First-principles data

Task: estimate the SCAN+rVV10 result for Y2Sc2InN5 (C2/m) (remark: doubtful).
Answer: me* 0.36 m0

Q: What does SCAN give for HgInTeI (P3m1)?
A: The me* is 0.14 m0.

Q: What does r²SCAN give for HfSnS4 (P-4m2) (remark: doubtful)?
A: The me* is 0.66 m0.

Q: What does r²SCAN give for In2AlGaSe6 (P1)?
A: The me* is 0.19 m0.

Q: What does GGA-PBEsol give for CsBiS2 (R3m)?
A: The me* is 0.22 m0.

Task: estimate the r²SCAN result for Cs2Pb2STe2 (C2/m).
Answer: me* 0.64 m0

Task: estimate the GGA-PBEsol result for Cu2MnSiS3Se (Cm).
Answer: me* 1.51 m0

Task: estimate the GGA-PBEsol result for RbNiO6I (P312) (under an applied pressure of 6 GPa) (remark: doubtful: two programs disagree under PBEsol).
Answer: me* 2.36 m0

Q: What does HSE06 give for Cd2HgSSe2 (Cmc2_1)?
A: The me* is 0.10 m0.

Task: estimate the SCAN+rVV10 result for NaScRuH6 (F-43m) (same cell size and shape as NaLaRuH6).
Answer: me* 1.24 m0

Task: estimate the GGA-PBEsol result for AlGaTe3 (Pmm2) (remark: doubtful: the gap is so narrow that the bands may be inverted).
Answer: me* 0.23 m0

Q: What does LDA give for Cu2GaAlO4 (P-3m1) ((0001) biaxial strain, ε = +0.8%)?
A: The me* is 0.55 m0.